Computed values

| crystal | space group | method | atomic volume [Å³/atom] |
|---|---|---|---|
| Al$_3$S$_4$SbSe$_2$ | Cm, No. 8 | GGA-PBEsol | 25 |